DFT results

crystal  symmetry  functional  E_f [eV atom⁻¹]
Y5Ag2Bi  No. 140  r2SCAN meta-GGA  -0.44
TaNb2Te6  No. 12  r2SCAN+rVV10  -0.48